Compound, Space group, Method, Result
CaZr2F10, C2/c, r2SCAN meta-GGA, average Bader charge of Ca 1.74 e; average Bader charge of Zr 2.90 e; average Bader charge of F -0.75 e
Sc4Pt2AgGa, R-3m, r2SCAN meta-GGA, average Bader charge of Sc 1.60 e; average Bader charge of Pt -2.19 e; average Bader charge of Ag -1.03 e; average Bader charge of Ga -1.01 e
C8H9FN6O, P-1, r2SCAN+rVV10, average Bader charge of C 0.88 e; average Bader charge of H 0.32 e; average Bader charge of O -1.29 e; average Bader charge of N -1.32 e; average Bader charge of F -0.69 e
La4AgN2, Cmcm, r2SCAN meta-GGA, average Bader charge of La 1.32 e; average Bader charge of Ag -1.63 e; average Bader charge of N -1.82 e
SrPdGeSi2, I4mm, r2SCAN meta-GGA, average Bader charge of Sr 1.39 e; average Bader charge of Pd -1.09 e; average Bader charge of Ge -0.51 e; average Bader charge of Si 0.11 e
FeNi4Pt3, Immm, r2SCAN meta-GGA, average Bader charge of Fe 0.91 e; average Bader charge of Ni 0.24 e; average Bader charge of Pt -0.63 e
Y2PtAl6Si4, R-3m, r2SCAN meta-GGA, average Bader charge of Y 1.66 e; average Bader charge of Pt -4.44 e; average Bader charge of Al 1.90 e; average Bader charge of Si -2.57 e
TlSe-type InGaSe2, -, r2SCAN+rVV10, average Bader charge of In 0.56 e; average Bader charge of Ga 1.07 e; average Bader charge of Se -0.81 e
TlCu(CO3)(OH), P63/m, r2SCAN+U+rVV10, average Bader charge of Tl 0.77 e; average Bader charge of Cu 1.28 e; average Bader charge of H 0.57 e; average Bader charge of C 2.35 e; average Bader charge of O -1.24 e
MgAu3Ga, Pmmn, r2SCAN meta-GGA, average Bader charge of Mg 1.63 e; average Bader charge of Au -0.77 e; average Bader charge of Ga 0.67 e
MgAuAl, Pnma, r2SCAN meta-GGA, average Bader charge of Mg 1.60 e; average Bader charge of Au -3.16 e; average Bader charge of Al 1.56 e
YbRu4B4, I41/acd, r2SCAN meta-GGA, average Bader charge of Yb 1.59 e; average Bader charge of Ru -0.16 e; average Bader charge of B -0.23 e
RhZnAl2, I-4m2, r2SCAN meta-GGA, average Bader charge of Rh -2.45 e; average Bader charge of Zn -0.40 e; average Bader charge of Al 1.42 e
Ca4CoNi2C5, C2/m, r2SCAN meta-GGA, average Bader charge of Ca 1.44 e; average Bader charge of Co 0.05 e; average Bader charge of Ni -0.29 e; average Bader charge of C -1.04 e
SrCa2Al4, Immm, r2SCAN meta-GGA, average Bader charge of Sr 1.30 e; average Bader charge of Ca 1.32 e; average Bader charge of Al -0.98 e
RhZn3, Pmmn, r2SCAN meta-GGA, average Bader charge of Rh -0.76 e; average Bader charge of Zn 0.25 e
Fe2P-type Mn2P, P-62m, r2SCAN meta-GGA, average Bader charge of Mn 0.62 e; average Bader charge of P -1.25 e
RbTl3Cl4, Cmmm, r2SCAN+rVV10, average Bader charge of Rb 0.85 e; average Bader charge of Tl 0.73 e; average Bader charge of Cl -0.76 e
Tl2VBr5Cl, I4mm, r2SCAN+U+rVV10, average Bader charge of Tl 0.75 e; average Bader charge of V 1.78 e; average Bader charge of Br -0.55 e; average Bader charge of Cl -0.56 e
Ru5ZnAl6, Immm, r2SCAN meta-GGA, average Bader charge of Ru -2.34 e; average Bader charge of Zn -0.23 e; average Bader charge of Al 1.99 e
La2CoScO6, Fm-3m, r2SCAN+U, average Bader charge of La 2.15 e; average Bader charge of Co 1.53 e; average Bader charge of Sc 2.03 e; average Bader charge of O -1.31 e
spinel Si3N4, -, r2SCAN meta-GGA, average Bader charge of Si 3.19 e; average Bader charge of N -2.39 e
ZrTi3In3, P63/m, r2SCAN meta-GGA, average Bader charge of Zr 0.97 e; average Bader charge of Ti 0.58 e; average Bader charge of In -0.91 e
PbUO4, C2/c, r2SCAN meta-GGA, average Bader charge of Pb 1.46 e; average Bader charge of U 3.02 e; average Bader charge of O -1.12 e